According to r²SCAN, a Ga atom (bonded to 4 O at 1.83 to 1.89 Å) (the higher in coupling of 2 such) in amorphous form of Ga2O3 (quenched, defect-free, sample ID 2) (remark: such values missed their lab check; a learned potential made the glass) has a quadrupole coupling C_Q of ⁷¹Ga of 18.1 MHz and a field-gradient asymmetry η of 0.20. At the r2SCAN+rVV10 level, one CH4 molecule in PSG with a 1:8 P:Si atomic ratio (modeled as Si32P4O74) (at the transition state in the bottleneck of one simulation cell, centered 2.82 Å from the nearest atom of the unperturbed glass, shortest contact H···O 2.44 Å) (remark: the glass is a bond-switching model; bonds of the glass change; the gas only turns or shifts at the saddle; counted from a lower form of the glass; one of the path's saddles is unconfirmed, so the barrier may be too low) shows a Bader charge of the molecule of 0.01 e, a longest bond length in the molecule of 1.088 Å, a largest displacement of an atom of the glass of 1.57 Å and a strain energy of the glass of 1.25 eV. At the rev-vdW-DF2 level, the H adatom on Cl-precovered, Si-terminated CoSi2(111) (8.1 Cl/nm²) (lateral cell area: 1.12 nm²) (remark: the surface itself rearranges) shows a net Bader charge on the adsorbate of -0.12 e, a work function change on adsorption of -0.04 eV and a highest harmonic wavenumber of the adsorbate of 2022 cm-1. At the GGA-PBEsol level, the V_Al–Nb_Al center in fcc aluminum (in the lowest-energy configuration along its migration path) (remark: this method missed its lab check) shows a lowest principal value of the elastic dipole (positive if it expands the crystal) of -4.0 eV, a middle principal value of the elastic dipole (positive if it expands the crystal) of -2.4 eV and a highest principal value of the elastic dipole (positive if it expands the crystal) of -2.4 eV. According to a collision-limit estimate on PBE0-D3(BJ), the gas-phase reaction Sr(NEt2)2 → Sr(NEt2) + NEt2 (remark: not checked against measurements) has a log10 of an upper bound on the high-pressure rate constant in s⁻¹ (200 °C) of -8.9, a log10 of an upper bound on the high-pressure rate constant in s⁻¹ (300 °C) of -4.0 and a log10 of an upper bound on the high-pressure rate constant in s⁻¹ (400 °C) of -0.6. At the scalar-relativistic r2SCAN level, an isolated pair of neutral Se and Hf atoms (lowest electronic state found, positive if the Hf end is positive) shows a dipole moment (1.4 Å apart) of -0.41 D, a dipole moment (1.5 Å apart) of 1.08 D, a dipole moment (1.6 Å apart) of 1.78 D, a dipole moment (1.8 Å apart) of 2.71 D, a dipole moment (2 Å apart) of 3.48 D and a dipole moment (2.2 Å apart) of 4.30 D. At the r2SCAN on r2SCAN+rVV10 geometries level, a T-phase (P42/nmc) HfO2 (001) film with 7 layers of metal ions and vacuum on both sides (hkl relative to a 3.6 Å × 3.6 Å × 5.2 Å cell, unpassivated) (remark: not checked against measurements) shows a surface energy (mean of both faces) of 1.49 J/m², an energy relative to the bulk monoclinic (P21/c) phase of 484.3 meV per cation, an energy of the crystal that it was cut from relative to the bulk monoclinic (P21/c) phase of 147.5 meV per cation and a magnitude of the difference between its faces' vacuum levels of 0.01 eV. At the PBEsol on HSE06 geometries level, the Cl_C defect in diamond (carbon) (charge +1, spin 1, about C2v symmetry, nucleus: C with 4 C at 1.48 to 1.56 Å, 1.48 Å from the atom with the most spin, mean of 2 alike) shows an isotropic ¹³C hyperfine coupling a of -2.26 MHz, an axial ¹³C hyperfine coupling b (A∥ = a + 2b) of -0.57 MHz and a net spin on the atom (in its Voronoi cell) of 0.004 electrons. According to r2SCAN-D4//ωB97X-D3(BJ), the HfCl2(OSiH3) + Cl⁺ + 2e⁻ channel in the electron ionization of gas-phase HfCl3(OSiH3) (remark: not checked against measurements) has a thermochemical threshold energy at 0 K of 18.31 eV. According to rev-vdW-DF2, the reaction Rh(acac)(cod)* + O* → Rh(CH3C(O)CHC(CH2)O)(cod)* + OH* on Rh(111) (acac: acetylacetonate, cod: 1,5-cyclooctadiene) has a C-H distance in the transition state (breaking bond) of 1.44 Å, a H-O distance in the transition state (forming bond) of 1.18 Å, a magnitude of the transition state's imaginary frequency (rigid slab) of 1158 cm-1, a net Bader charge on the adsorbate in the transition state of -0.87 e and a zero-point correction to the forward barrier of -0.14 eV. At the LC-ωPBE-D3(BJ)/SMD//B3LYP-D4 level, the aqueous cleavage of the Si-O bond of Si(OH)3-OSn(OH)3 (a cluster model of a silicate of Sn) by HF with H3O⁺ (3 further explicit waters, etchant at 1 mol/L, its parts already together, associative path) (remark: this method missed its lab check; includes the metal's uptake of water; the metal may hold too few waters; forms with a further bridge, which can be much lower, were left out) shows a Gibbs energy of the product complex relative to the separated reactants (25 °C) of -52.4 kJ/mol. According to r²SCAN, an O atom (bonded to 4 In; to 3 In without the defect; 3.56 Å from the defect) at an O vacancy (charge 0; the missing O was bonded to 2 In and 1 Zn; nearest metals In at 1.7 Å, In at 1.9 Å, Zn at 2.1 Å, In at 3.4 Å and In at 3.5 Å) in amorphous multicomponent oxide with In, Ga and Zn cations in a mole ratio of 10:1:1 (remark: not checked against measurements; a learned potential made the glass; it may ionize in a larger cell; with the core hole its sign may differ) has an initial-state O 1s binding-energy shift (relative to its element's mean in the defect-free film) of -0.33 eV and an initial-state O 1s binding-energy shift (relative to the same atom without the defect) of -0.06 eV. At the rev-vdW-DF2 level, *C2H6 → *C2H5 + *H on the Al/Co-terminated CoAl(110) facet (remark: not checked against measurements) shows a reaction energy (each species adsorbed separately) of -0.29 eV. According to ωB97M-V//ωB97X-D3(BJ), the gas-phase dissociative ionization e⁻ + HfF(NMe2)2 → HfF(NMe2)⁺ + NMe2 + 2 e⁻ (remark: not checked against measurements) has a thermochemical threshold energy at 0 K of 10.31 eV. According to r²SCAN, the recoil ejection of H from the surface of p(2×2)-reconstructed Si(100) slab (initially adsorbate-free, tilted dimers) with HF added at an areal density of 0.8 nm⁻² (H atom 0.07 Å below the topmost atom, with 1 H-Si bond to the surface, recoil along the outward surface normal, 1.18 nm² cell, 0 K) (remark: Bader's method divides the host's own bonds unreliably) has a mean Bader charge of the Si bonded to it (before the kick) of 0.64 e. At the DFT-LDA level, ZrO2:Ba (Pca2₁, 3.12% cation-site substitution, 1.56% of O sites vacant for charge balance) ((001) film, -2% biaxial strain, Zr31BaO63 SQS cell, homogeneous polarization switching via Pbcm with O crossing the cation planes) (remark: not checked against measurements) shows a switching barrier of 112.5 meV per formula unit, an energy of the reversed state relative to the start, with the dopants left in place of -0.1 meV per formula unit and a spontaneous polarization (half the charge switched along c) of 62.4 μC/cm². At the r²SCAN level, the N_O–Ga_Zn center in wurtzite zinc(II) oxide in P6_3mc, No. 186 (charge state 0) (remark: such values missed their lab check, which had only other elements) shows an initial-state Zn 2p binding-energy shift from the perfect crystal (mean over 3 atoms 2.4 Å from the defect's centre) of -0.15 eV, an initial-state Zn 2p binding-energy shift from the perfect crystal (one atom 3.0 Å from the defect's centre) of 0.11 eV, an initial-state Zn 2p binding-energy shift from the perfect crystal (mean over 4 atoms 3.4 Å from the defect's centre) of 0.16 eV, an initial-state Zn 2p binding-energy shift from the perfect crystal (mean over 2 atoms 3.8 Å from the defect's centre) of 0.15 eV and an initial-state Zn 2p binding-energy shift from the perfect crystal (one atom 4.1 Å from the defect's centre) of 0.15 eV. At the r2SCAN+rVV10 level, the reaction Ru(tmm)(CO)3 → C7H5O3Ru* + H* (by C-H scission; Ru(tmm)(CO)3 = tricarbonyl(trimethylenemethane)ruthenium) at a full inhibitor layer of bis(dimethylamino)dimethylsilane (bound by SiMe2(NMe2)2 → SiC6H17N2* + ½ H2; 0.7 per nm²) on pristine Co(0001) (slab cell with a surface area of 1.47 nm²) shows a Bader charge of the reacting Co atom at the transition state of 0.05 e, a Bader charge of the reacting C atom at the transition state of -0.41 e and a Bader charge of the reacting H atom at the transition state of -0.10 e. According to r²SCAN, S solute atom at an Ti lattice site near the I2 SF on (0001) of titanium (Ti) in P6_3/mmc, No. 194 (remark: this method missed its lab check; the reference site may not be converged; a lower structure may be missing; this method probably overstates the magnetism) has a change in the fault energy per 1% of sites (estimated for a dilute random solution) of -27.9 mJ/m². According to r2SCAN-D4//ωB97X-D3(BJ), the dissociative attachment of a free electron to CoHF (gas phase, products CoH⁻ and F) (remark: not checked against measurements; a ground state's spin is unsure) has a thermochemical threshold energy at 0 K of 4.18 eV. At the r2SCAN-D4//ωB97X-D3(BJ) level, the gas-phase electron–ZnCl2(CO) collision process yielding the ZnCl(CO)⁺ fragment ion, a neutral Cl atom and 2 free electrons (remark: not checked against measurements) shows a thermochemical threshold energy at 0 K of 11.62 eV. According to ωB97M-V/SMD//B3LYP-D4 with no outer waters, [Ni(NH3)3(OH)(H2O)2]⁺ in aqueous solution (octahedral triplet, two unpaired electrons) has a HOMO energy of -9.267 eV, a LUMO energy (may be a diffuse state) of 0.684 eV, a continuum solvation energy of -288.3 kJ/mol and a dipole moment (about the center of mass) of 8.20 D. According to PBE0-D3(BJ), the gas-phase reaction La(guan)3 → La(guan)2 + guan (guan: N,N'-diisopropyl-2-dimethylamidoguanidinato) has a La-N distance to the leaving ligand in the reactant of 2.519 Å, a total Wiberg-Mayer bond order to the leaving ligand of 0.91, a Bader charge on the leaving ligand in the reactant of -0.72 e and an electronic dissociation energy to unrelaxed fragments of 539 kJ/mol. According to GGA-PBEsol, Pca2_1 Hf0.5Zr0.5O2:(La,Al) with 3.12% La and 3.12% Al on the cation sublattice and 1.56% charge-compensating V_O on the O sublattice (cell and ions relaxed to zero stress, single Hf15Zr15LaAlO63 SQS cell, single-domain state, 1 along the long axis, 3 along P measured from the fluorite phase) (remark: not checked against measurements) has an elastic constant C44 of 83 GPa, an elastic constant C55 of 82 GPa and an elastic constant C66 of 114 GPa.